Calculated properties

Calculations on GaHg₂CuSe₄ (space group Fmm2, No. 42) with PBEsol+U (remark: doubtful: it includes the strain energy of another functional's geometry) yield an energy relative to the I-4 order of 12.01 meV/atom.
With WC, we obtain for In₂AgNaSe₄ (space group Ama2, No. 40) (remark: doubtful: it includes the strain energy of another functional's geometry) an energy relative to the I-4 order of 65.16 meV/atom.